r2SCAN gives the Mn4OsIr2Ga(112) surface (#139) a surface energy per unit area of 2.29 J/m².
r2SCAN+U gives In2VO5 (Pna21) (remark: not an altermagnet, but too close in energy to one to be ranked) a transport spin polarization for the optimal current direction of 0.00 %, a max. AM spin splitting of 0.00 eV and an avg. altermagnetic splitting ΔE_avg of 0.000 eV.